DFT results

- wurtzite-structured Al0.67Sc0.33N(0001) thin film with nitrogen-terminated WN(0001) top and bottom electrodes shorted together, monodomain layer 8 cation planes thick, lower-fraction cation ordered into zigzag chains, abrupt junctions, WN (NiAs prototype) strained to be commensurate with the layer: LDA on r²SCAN+rVV10 geometries (remark: the same calculation in r2SCAN+rVV10 missed its lab check; an electrode reconstructed; a band edge is near the Fermi level in r2SCAN+rVV10, so carriers may spill into the film; includes any change in the interface's bonding) n-type SBH difference between polarization states (away from minus toward the electrode) -0.35 eV